| Crystal | Symmetry | Case | Functional | Remark | Apparent charge-carrier density from the modulus of the mean Hall constant at 295 K [×10²² cm⁻³] | Carrier Hall mobility normalised to a mean free path of 1 nm at 295 K [cm2/V·s] |
|---|---|---|---|---|---|---|
| AlB2-type ZrB2 | P6/mmm | r2SCAN structure | r2SCAN + Boltzmann transport with a constant mean free path | this method missed its lab check | 0.371 | 7.34 |
| AuCa3 | Pnma, #62 | r2SCAN structure, axes c < a < b | HSE06 + Boltzmann transport with a constant mean free path | the same calculation in r2SCAN missed its lab check | 7.45 | 0.410 |
| La2CCl | R-3m, #166 | r2SCAN structure | LAK + Boltzmann transport with a constant mean free path | the same calculation in r2SCAN missed its lab check; so anisotropic that a polycrystal's value can lie far from the mean | 1.78 | 1.62 |
| D1a Ni4W | - | r2SCAN structure | r2SCAN + spin-orbit coupling + Boltzmann transport with a constant mean free path | the same calculation in r2SCAN missed its lab check | 4.82 | 1.03 |
| ZnZr5Sb3 | P63/mcm, #193 | r2SCAN structure | LAK + Boltzmann transport with a constant mean free path | the same calculation in r2SCAN missed its lab check | 2.52 | 0.845 |
| In2NiY | Cmcm, #63 | r2SCAN structure, axes a < c < b | HSE06 + Boltzmann transport with a constant mean free path | the same calculation in r2SCAN missed its lab check | 1.74 | 1.89 |
| HfBe5 | P6/mmm | r2SCAN structure | LAK + Boltzmann transport with a constant mean free path | the same calculation in r2SCAN missed its lab check | 1.37 | 2.54 |
| Ga7Rb | R-3m, #166 | r2SCAN structure | PBEsol + Boltzmann transport with a constant mean free path | the same calculation in r2SCAN missed its lab check; so anisotropic that a polycrystal's value can lie far from the mean | 0.138 | 10.3 |